Computed values

Calculations on LaSr3 (space group Pm-3m) with DFT-LDA (remark: doubtful: the cell and its end members may not have kept one structure) yield a mixing enthalpy (reference states: Sr and La, both in space group Fm-3m) of 177.2 meV atom⁻¹.